DFT (r2SCAN) predicts that one impact of a neutral 25 eV Ar atom on Si(100)-(2×1), with one H on each dimer atom (incident along the normal, aimed at a point 0.1 Å from the middle of the widest gap between the top atoms, on a line that passes 1.91 Å from Si 1.2 Å below the top and 0.15 Å from Si 2.5 Å below the top, slab at 0 K, at the moment of the greatest force on the projectile) (remark: not checked against measurements; one trajectory, not a mean) has a P.E. w.r.t. the resting slab and a non-interacting projectile of 13.73 eV.

DFT (r2SCAN) gives one impact of a neutral 4 eV Xe atom on bare Pt(111) (incident at 45° from the normal, on a line that passes 1.84 Å from Pt at the top and 1.91 Å from Pt at the top, slab at 0 K, at the moment of the greatest force on the projectile) (remark: not checked against measurements; one trajectory, not a mean) a P.E. w.r.t. the resting slab and a non-interacting projectile of 1.42 eV.